Computed values

Compound & Theory & Remark & Thermochemical threshold at 0 K [eV] \\
\hline
gas-phase ion-pair formation e⁻ + SnMeBr → SnMe⁺ + Br⁻ + e⁻ & r2SCAN-D4//ωB97X-D3(BJ) & not checked against measurements & 7.05 \\